Calculated properties

Q: What does HSE06 hybrid DFT give for an O vacancy holding one H (charge 0; as H on metal; the missing O was bonded to 1 Ga and 3 Zn; nearest metals Zn at 1.4 Å, Ga at 1.8 Å, Ga at 3.2 Å, Zn at 3.4 Å and Ga at 3.6 Å) in amorphous oxide with a metal composition of In:Ga:Zn = 1:3:2 (remark: not checked against measurements; a learned potential made the glass)?
A: The Eq − ½(E_(q−1) + E_(q+1)) (> 0: charge state q never stable) is 1.78 eV.

Task: estimate the HSE06 hybrid DFT result for an O vacancy (charge +1; the missing O was bonded to 4 Zn; nearest metals Zn at 1.7 Å, Zn at 2.0 Å, Zn at 2.4 Å, Zn at 2.5 Å and Zn at 3.4 Å) in amorphous In-Zn oxide (In:Zn = 1:3) (remark: not checked against measurements; a learned potential made the glass).
Answer: Eq − ½(E_(q−1) + E_(q+1)) (> 0: charge state q never stable) 0.34 eV

Q: What does HSE06 hybrid DFT give for an O vacancy holding one H (charge 0; as H on metal; the missing O was bonded to 1 In, 1 Ga and 2 Zn; nearest metals Ga at 1.8 Å, Zn at 2.1 Å, In at 2.4 Å, Zn at 2.5 Å and Ga at 3.5 Å) in amorphous InGaZnO4 cooled from the melt at 3 K/ps (remark: not checked against measurements; a learned potential made the glass; it may ionize in a larger cell)?
A: The Eq − ½(E_(q−1) + E_(q+1)) (> 0: charge state q never stable) is 0.85 eV.

Q: What does HSE06 hybrid DFT give for an O vacancy holding one H (charge 0; as H on metal; the missing O was bonded to 3 Ga; nearest metals Ga at 1.8 Å, Ga at 2.0 Å, Ga at 2.6 Å, Ga at 2.7 Å and Ga at 3.0 Å) in amorphous form of Ga2O3 (remark: not checked against measurements; a learned potential made the glass; it may ionize in a larger cell)?
A: The Eq − ½(E_(q−1) + E_(q+1)) (> 0: charge state q never stable) is 0.71 eV.

Task: estimate the HSE06 hybrid DFT result for an O vacancy holding one H (charge 0; as H on metal; the missing O was bonded to 3 Ga; nearest metals Ga at 1.6 Å, Ga at 1.8 Å, Ga at 2.3 Å, Ga at 3.4 Å and Ga at 3.5 Å) in amorphous Ga-Zn oxide (Ga:Zn = 5:1) (remark: not checked against measurements; a learned potential made the glass).
Answer: Eq − ½(E_(q−1) + E_(q+1)) (> 0: charge state q never stable) 1.09 eV

Q: What does HSE06 hybrid DFT give for an O vacancy (charge +1; the missing O was bonded to 1 In, 2 Ga and 1 Zn; nearest metals Ga at 1.8 Å, In at 1.9 Å, Ga at 2.1 Å, Zn at 2.5 Å and Zn at 3.5 Å) in amorphous oxide with a metal composition of In:Ga:Zn = 1:2:1 (remark: not checked against measurements; a learned potential made the glass)?
A: The Eq − ½(E_(q−1) + E_(q+1)) (> 0: charge state q never stable) is 1.34 eV.